DFT results

Q: What does HSE06-D3(BJ)//r2SCAN+rVV10 with a ωB97M-V cluster correction give for the reaction Zn-O-H* + Zr(NMe2)4 → Zn-O-Zr(NMe2)3* + HNMe2 (next cycle's ligand exchange; following O-H* + ZnMe2 → O-ZnMe* + CH4 and then O-ZnMe* + H2O → O-Zn(OH)* + CH4; the grafted Zn is bonded to one O and one OH of the surface) on (101) surface of α-cristobalite SiO2 with 4.9 Q³ silanols per nm² (simulation box cross-sectional area: 1.63 nm2) (remark: not checked against measurements)?
A: The adsorption energy prior to reaction (negative values indicate binding) is -2.09 eV, the net energy change from isolated reactants to isolated products is -1.66 eV, the ΔE_rxn from separated reactants to products still adsorbed on the surface is -3.01 eV and the energy required to desorb the gaseous product is 1.36 eV.